Task: estimate the hybrid DFT (HSE06) result for ordered Mg0.375Zn0.625O (space group Pmn2_1).
Answer: volume 12.0 Å³ per atom

Q: What does DFT (r2SCAN) give for Rh2TeO6 (space group Pnnm)?
A: The shear modulus is 108 GPa and the Young's modulus is 276 GPa.

Task: estimate the DFT (r2SCAN) result for AlGeNO2 (space group Cc).
Answer: magnetic moment 0.00 μB per atom

Q: What does DFT (r2SCAN) give for ordered K2BaYSe3I0.5Br0.5 (space group Pm)?
A: The magnetic moment is 0.00 μB per atom.